Task: estimate the DFT (r2SCAN) result for BiPb2Pd8 [#12].
Answer: mean distance from the Pb site to its 9 nearest neighbours 2.809 Å

Task: estimate the DFT (r2SCAN) result for Y2PdPb [P21/m].
Answer: mean distance from the Pb site to its 9 nearest neighbours 3.150 Å